Calculated properties

| formula | case | theory | remark | result |
|---|---|---|---|---|
| bare (0001)-oriented ruthenium surface | N atom (in C8H24N4Ta; bonded to 2 C and Ta, and to Ru of the surface; N-C 1.46 to 1.47 Å, N-Ta 2.08 Å, N-surface Ru 2.25 Å) of reacted Ta(NMe2)5 (split into C8H24N4Ta (on Ru) and C2H6N (on Ru)), adsorbed at an areal density of 0.99/nm² | RPBE ΔSCF on r2SCAN+rVV10 geometries | not checked against measurements; other products may be lower | N 1s binding energy shift relative to the average over inequivalent N atoms bonded to 2 C and Ta in gas-phase Ta(NMe2)5, with the work function of the adsorbate-free surface added 1.01 eV |
| β-silicon nitride | C(Si)–B(Si) pair, global-minimum configuration found for each charge state | HSE06 | not checked against measurements | Ω_rel for q = +1 with E_F at the valence-band maximum -10.4 Å^3; Ω_rel for q = +1 with E_F at the conduction-band minimum -8.2 Å^3 |
| 4H-silicon carbide | V(Si)–O(C) pair, 4H polytype, charge -1, spin 1/2, on the hexagonal site of C and the quasi-cubic site of Si, about C1 symmetry, nucleus: C with 3 Si at 1.78 to 1.79 Å, 3.37 Å from the atom with the most spin | r2SCAN on HSE06 geometries | - | integrated spin magnetization in the atom's Voronoi volume 0.087 electrons |
| pristine CoSi2(111) terminated by a complete Si–Co–Si triple layer | C atom (bonded to 2 C and N) of intact adsorbed aniline, adsorbed at an areal density of 0.91/nm² | PBEsol ΔSCF on r2SCAN+rVV10 geometries | its lab check passed, but had no case like this | C 1s core-level binding energy (CLBE, Fermi-level reference, aligned to one measured peak) 285.80 eV |
| AlH2(C2H4)⁺ formation from gas-phase AlH3(C2H4) (e⁻ + AlH3(C2H4) → AlH2(C2H4)⁺ + H + 2e⁻) | - | r2SCAN-D4//ωB97X-D3(BJ) | not checked against measurements | reaction threshold energy from thermochemistry at 0 K 9.63 eV |
| a-InGaZnO4 cooled at a rate of 3 × 10¹² K/s | O atom (bonded to 1 In and 2 Ga; 3.63 Å from the defect) at an O vacancy holding one H (charge -1; as H on metal; the missing O was bonded to 2 Ga and 1 Zn; nearest metals Zn at 1.4 Å, Ga at 1.4 Å, Ga at 2.0 Å, Zn at 3.4 Å and Zn at 3.7 Å) | LAK on r2SCAN geometries | such values missed their lab check; a learned potential made the glass; it may ionize in a larger cell; metals trap two of the electrons, and in HSE06 such forms are almost never as stable as charge +1 | ¹⁷O quadrupole coupling C_Q (eQV_zz/h) 4.97 MHz |
| additional O atom in a-W4N | mean over cells, most stable site half filled in equilibrium with ideal triplet O2 gas | r2SCAN | not checked against measurements; the glass itself settled at a site, which makes this unsure; a most stable site has a host atom moved to another place, and a lower one may have been missed; a learned potential made the glass | decadic logarithm of the 25 °C gas pressure in bars -84.5; decadic logarithm of the 100 °C gas pressure in bars -65.6; decadic logarithm of the 400 °C gas pressure in bars -32.1 |
| (110) surface of ZnF2 | reaction Zn* + 2 F* + 2 Sn(acac)2(g) → Zn vacancy + Zn(acac)2(g) + 2 SnF(acac)(g) at a top Zn atom (originally bonded to 5 F), periodic surface cell, 1.65 nm² in area | r2SCAN+rVV10 | this method missed its lab check on which materials etch | energy of the overall reaction per atom removed 2.47 eV |